Computed values

Q: What does TASK on r²SCAN geometries give for α-Ga2O3 (R-3c) with Zr on 3.12% of the Ga sites (1.3×10²¹ cm⁻³) (periodic array of neutral dopants, at the undoped r2SCAN lattice, no spin-orbit coupling) (remark: not checked against measurements)?
A: The average energy above the valence band maximum of the Zr d level in the conduction band is 6.23 eV, the offset from the valence band maximum to the low-energy edge of the zirconium d resonance in the conduction band is 6.18 eV, the maximum energy of the Zr d band within the conduction band (VBM = 0) is 6.35 eV, the filling factor of the Zr d level inside the conduction band (CB) is 0.0 % and the Zr character of the Zr d level in the conduction band is 75 %.